DFT results

SnSi2As4 (space group P-42m), neutral As-on-Sn antisite, 28-atom cell, from the pure elements by HSE (remark: doubtful: it includes the strain energy of another functional's geometry) => E_form 0.8 eV
ordered PdTe1.5Se0.5 (space group #4), neutral point defect V(Pd) (next to 2 Se and 4 Te), 24-atom cell, from the pure elements by rVV10 (remark: doubtful) => E_form 0.9 eV
WMo3S4Se4 (space group #25), neutral point defect Mo(Se) (next to 3 Mo), 24-atom cell, from the pure elements by r²SCAN (remark: doubtful: it includes the strain energy of another functional's geometry) => E_form 4.7 eV
CaMgY2 (space group #99), neutral point defect V(Y) (next to 4 Mg and 8 Y), 32-atom cell, from the pure elements by PET-OMat-S (machine-learned potential) => E_form 1.8 eV
ZrNbRh6 (space group P63/mmc), neutral Zr vacancy, 48-atom cell, from the pure elements by TM (remark: doubtful: it includes the strain energy of another functional's geometry) => E_form 5.7 eV
Sr5Au2Ga (space group Fmmm), neutral Ga vacancy, 32-atom cell, from the pure elements by HSE (remark: doubtful: it includes the strain energy of another functional's geometry) => E_form 1.2 eV
AuCuNi3Sn2 (space group P1), neutral Cu vacancy, 35-atom cell, from the pure elements by HSE (remark: doubtful: it includes the strain energy of another functional's geometry) => E_form 0.9 eV
La3Te2S (space group #164), neutral point defect La(i), 24-atom cell, from the pure elements by GGA-PBEsol => E_form 3.7 eV
HgZnTe2 (space group C222), neutral Te interstitial, 24-atom cell, from the pure elements by GGA-PBEsol (remark: doubtful: the cell may not be fully relaxed) => E_form 1.9 eV
Ga6P2AsSb3 (space group P1), neutral Ga interstitial, 24-atom cell, from the pure elements by r²SCAN (remark: doubtful) => E_form 2.1 eV
Hf5ZrN5 (space group C2/m), neutral Hf vacancy (site 3 of 3), 33-atom cell, from the pure elements by PET-OMat-S (machine-learned potential) => E_form 2.8 eV
ordered Mg0.125Zn0.875O (space group #8), neutral point defect V(Zn) (site 6 of 7), 32-atom cell, from the pure elements by GGA-PBEsol => E_form 5.5 eV
Al4NP3 (space group #38), neutral point defect V(P) (site 1 of 2), 32-atom cell, from the pure elements by DFT-LDA (remark: doubtful: it includes the strain energy of another functional's geometry) => E_form 2.8 eV
Ca2Pt3PdGe4 (space group #115), neutral point defect V(Ge) (site 1 of 3), 30-atom cell, from the pure elements by PET-MAD-S 1.6 (machine-learned potential) => E_form 1.0 eV
CdAl4P4Se (space group #160), neutral point defect Al(P) (site 1 of 4), 40-atom cell, from the pure elements by HSE (remark: doubtful: it includes the strain energy of another functional's geometry) => E_form 4.1 eV
Ta5Se2, neutral Ta vacancy (next to 14 Ta) in a sheet, 28-atom cell, Se-rich by MS0 (remark: doubtful: it includes the strain energy of another functional's geometry) => E_form 4.0 eV
In6P4AsSb (space group C2), neutral P vacancy (site 1 of 4), 36-atom cell, from the pure elements by r²SCAN => E_form 2.7 eV
WMoSn (space group #139), neutral point defect V(Sn), 30-atom cell, from the pure elements by r²SCAN => E_form 2.2 eV
MnCo5Ga6 (space group #71), neutral point defect V(Ga) (14-fold site), 24-atom cell, from the pure elements by r²SCAN (remark: doubtful) => E_form 1.8 eV
SrPb3Ti4O12 (space group #38), neutral point defect V(Pb) (site 1 of 3), 40-atom cell, from the pure elements by r2SCAN+rVV10 => E_form 4.7 eV
InAl7P2As6 (space group #160), neutral point defect V(Al) (site 7 of 7), 48-atom cell, from the pure elements by PET-OMat-S (machine-learned potential) => E_form 3.9 eV
TiSi (space group #65), neutral point defect V(Si), 32-atom cell, Ti-rich by GGA-PBEsol => E_form 0.9 eV
In4NP3 (space group #38), neutral point defect V(N), 32-atom cell, from the pure elements by r2SCAN+rVV10 => E_form 0.9 eV
Zn2SnSe4 (space group #111), neutral point defect Zn(Sn), 28-atom cell, from the pure elements by optB88-vdW (remark: doubtful: it includes the strain energy of another functional's geometry) => E_form 1.2 eV
CdHg2ZnTe4 (space group #1), neutral point defect Te(i), 32-atom cell, from the pure elements by OFR2 (remark: doubtful: it includes the strain energy of another functional's geometry) => E_form 1.2 eV
YScAl2N4 (space group #10), neutral point defect Sc(Al) (site 2 of 2), 32-atom cell, from the pure elements by r²SCAN => E_form -1.0 eV
ordered InP0.875Sb0.125 (space group #160), neutral point defect V(In) (site 7 of 8), 48-atom cell, from the pure elements by r2SCAN+rVV10 (remark: doubtful: it includes the strain energy of another functional's geometry) => E_form 1.7 eV
Ti5Ru2C3 (space group R-3m), neutral Ti vacancy (site 3 of 3), 40-atom cell, from the pure elements by r²SCAN => E_form 4.8 eV
Ta2TiC3 (space group #164), neutral point defect V(Ti), 48-atom cell, from the pure elements by r²SCAN => E_form 7.3 eV
Co5NiCu2 (space group #25), neutral point defect V(Ni), 32-atom cell, from the pure elements by HSE (remark: doubtful: it includes the strain energy of another functional's geometry) => E_form 0.6 eV
Cd2ZnS2Se (space group #156), neutral point defect V(Cd) (next to 1 S and 3 Se), 24-atom cell, from the pure elements by r²SCAN (remark: doubtful) => E_form 3.4 eV
Nb2WCo9 (space group P4/mmm), neutral W vacancy, 48-atom cell, from the pure elements by r²SCAN => E_form 3.4 eV